Calculated properties

With PBE0-D3(BJ)/SMD//B3LYP-D4, we obtain for the aqueous cleavage of the Si-O bond of Si(OSiH3)3-OH (a cluster model of SiO2) by HF with H3O⁺ (3 further explicit waters, etchant at 1 mol/L, its parts already together, an alternative to the lowest path found, associative path) (remark: this method missed its lab check) a Gibbs free energy of activation ΔG‡ at 25 °C for the greatest climb from the reactants or any previously reached minimum of 82.3 kJ mol⁻¹. With PBE0-D3(BJ)//ωB97X-D3(BJ), we obtain for the gas-phase ion-pair formation e⁻ + RuMe3 → RuMe2⁺ + CH3⁻ + e⁻ (remark: not checked against measurements) a minimum energy thermochemically required for the reaction at 0 K of 9.74 eV.